Computed values

Sn$_3$Si$_2$CGe$_4$ (Imm2)
functional: r2SCAN
remark: doubtful: it includes the strain energy of another functional's geometry
energy of mixing ΔE$_{mix}$ (reference states: Si$_5$CGe$_4$ and Sn$_5$CGe$_4$, both in space group Imm2): -22.07 meV atom⁻¹